Task: estimate the r2SCAN+SOC result for substitutional Ga on the Si site (site 2 of 2) in ordered Sn0.25Si0.25Ge0.5 in P-4m2 (1 out of 6) (remark: doubtful: it includes the strain energy of another functional's geometry).
Answer: substitution energy -0.15 eV

Task: estimate the PBEsol result for substitutional Mn on the vanadium site in IrV3Zr2 in R-3m (1 out of 12).
Answer: substitution energy -0.10 eV

Q: What does HSE06 give for substitutional La on the Sr site (9-fold site) in MgSr5Zn2 in Fmmm (1 out of 20)?
A: The substitution energy is 0.22 eV.

Task: estimate the PET-OMat-S (machine-learned potential) result for substitutional Al on the Ti site in STi in P-6m2 (1 out of 18).
Answer: substitution energy 2.58 eV

Q: What does r2SCAN+SOC give for substitutional W on the Mo site (site 3 of 4) in Mo3Ta in P-1 (1 out of 24) (remark: doubtful: it includes the strain energy of another functional's geometry)?
A: The substitution energy is 0.13 eV.

Q: What does HSE06 give for substitutional Cd on the Al site in AlGaS2Se in Cm (1 out of 6)?
A: The substitution energy is 2.17 eV.

Q: What does PBEsol give for substitutional Al on the B site in BMg2 in P-3m1 (1 out of 18)?
A: The substitution energy is 2.58 eV.

Q: What does r²SCAN give for substitutional vanadium on the Mn site in Al9Mn3Si in P6_3/mmc (1 out of 6)?
A: The substitution energy is 0.21 eV.

Q: What does r2SCAN+SOC give for As substituting for Ge in Sc3CoIn3Ge2 in P31m (1 in 6) (remark: doubtful: it includes the strain energy of another functional's geometry)?
A: The substitution energy is -0.21 eV.

Q: What does HSE06 give for substitutional Br on the Te site in ordered AgInSe1.5Te0.5 in C2 (1 out of 4) (remark: doubtful: it includes the strain energy of another functional's geometry)?
A: The substitution energy is 0.55 eV.

Q: What does r²SCAN give for substitutional S on the C site (site 3 of 3) in C4O3Ti8 in C2/m (1 out of 8)?
A: The substitution energy is 0.41 eV.

Task: estimate the WC result for substitutional Lu on the Mg site in ilmenite MgO3Ti (1 out of 8) (remark: doubtful: it includes the strain energy of another functional's geometry).
Answer: substitution energy -0.74 eV

Task: estimate the r2SCAN+D3(BJ) result for substitutional Si on the Sb site (site 1 of 4) in Al7AsP2Sb4 in R3m (1 out of 16) (remark: doubtful: it includes the strain energy of another functional's geometry).
Answer: substitution energy 1.01 eV

Task: estimate the HSE06 result for substitutional Sr on the Mo site in C11b Ge2Mo (1 out of 9).
Answer: substitution energy 4.03 eV

Task: estimate the r2SCAN+rVV10+SOC result for substitutional Se on the P site (next to 1 Al and 3 In) in ordered In0.75Al0.25P0.5Sb0.5 in Pm (1 out of 8) (remark: doubtful: it includes the strain energy of another functional's geometry).
Answer: substitution energy 0.37 eV

Q: What does PET-OMAD-S (machine-learned potential) give for substitutional Sb on the Sn site (site 4 of 4) in Ag9Cu3Sn4 in Pm (1 out of 8)?
A: The substitution energy is 0.29 eV.